{"compound": "Fr2Rb5O2Br3", "space_group": "I4/mmm", "method": "r2SCAN + SOC", "hole-band spin splitting [meV]": 0.00, "k-linear spin-splitting coefficient of the valence band [eV Å]": 0.00, "spin splitting ΔCB [meV]": 0.00, "conduction-band spin-splitting constant α [eV Å]": 0.00}
{"compound": "Ni3Pt4Ga2", "space_group": "C2/m, no. 12", "method": "r²SCAN", "C11 [GPa]": 285, "C12 [GPa]": 196, "C13 [GPa]": 167, "C22 [GPa]": 288, "C23 [GPa]": 170, "C33 [GPa]": 302}
{"compound": "SmB6O8[B(OH)3](OH)5", "space_group": "P-1, no. 2", "method": "r2SCAN+rVV10", "bulk elastic modulus [GPa]": 41}
{"compound": "LaPtGe", "space_group": "P-6m2, no. 187", "method": "r²SCAN", "Bader partial charge averaged over La sites [e]": 1.66, "Bader partial charge averaged over Pt sites [e]": -1.31, "Bader partial charge averaged over Ge sites [e]": -0.35}
{"compound": "NaPdO(AsO4)", "space_group": "C2/c", "method": "r²SCAN", "Pd 4d PDOS at EF (states/eV/Pd atom)": 0.58, "As 4s PDOS at EF (states/eV/As atom)": 0.021, "As 4p PDOS at EF (states/eV/As atom)": 0.025, "O 2p PDOS at EF (states/eV/O atom)": 0.18}
{"compound": "CaIn2N2", "space_group": "R-3m, no. 166", "method": "r²SCAN", "number of 5s electrons per indium atom in filled states": 0.9, "occupied In 5s band centre relative to EF [eV]": -5.59, "number of 5p electrons per indium atom in filled states": 1.3, "occupied In 5p band centre relative to EF [eV]": -3.25, "number of 2p electrons per nitrogen atom in filled states": 4.4, "occupied N 2p band centre relative to EF [eV]": -2.75}
{"compound": "Ba2Fe7O18", "space_group": "P-1, no. 2", "method": "r2SCAN+U", "Pugh's ratio B/G": 1.92, "longitudinal sound velocity vL [km s⁻¹]": 6.25, "shear sound velocity [km s⁻¹]": 3.46, "average sound speed v_avg [km s⁻¹]": 3.86, "Debye temperature [K]": 516, "κ_min [W/(m K)]": 1.5}
{"compound": "TiTaSi", "space_group": "Fddd, no. 70", "method": "r²SCAN", "modulus of rigidity (G) [GPa]": 127, "Young's modulus E [GPa]": 311, "Poisson's ratio σ": 0.23, "density [g cm⁻³]": 9.02, "bulk modulus [GPa]": 190, "elastic anisotropy index Aᵁ": 0.07}